Simulation summary

We ran DFT-r2SCAN on Zr$_{4}$NiGe (zirconium nickel germanide) in I422, tetragonal and found that its plasma frequency is 2.98 eV, its Fermi-surface rms average of v$_{F}$ is 2.62 ×10⁵ m/s, its ρ$_{0λ}$ product is 15.7 ×10⁻¹⁶ Ω m², its minimum plasma energy ħω_p is 2.78 eV, its ħω_p (max) is 3.34 eV and its product of bulk resistivity and mean free path (ρ$_{0λ}$) along the optimal axis is 14.0 ×10⁻¹⁶ Ω m².

When Ti$_{4}$GaGeN$_{2}$ in P$\bar{6}$m2, hexagonal is calculated with DFT-r2SCAN, the electron occupation of the 3d subshell per titanium atom is 2.8, the normalized first moment of the occupied Ti 3d projected density of states about E$_{F}$ is -2.78 eV, the electron occupation of the 4s subshell per gallium atom is 1.2, the normalized first moment of the occupied Ga 4s projected density of states about E$_{F}$ is -6.36 eV, the electron occupation of the 4p subshell per gallium atom is 2.3 and the normalized first moment of the occupied Ga 4p projected density of states about E$_{F}$ is -3.00 eV.

When AgAu6Ga in Amm2 is calculated with DFT-r2SCAN, the bulk modulus B$_{0}$ is 137 GPa.

We ran DFT-r2SCAN on body-centered cubic As and found that its formation enthalpy is 0.6 eV per atom. Measurements on As (yellow) find a formation enthalpy of 14.6 kJ/mol (relative to grey arsenic).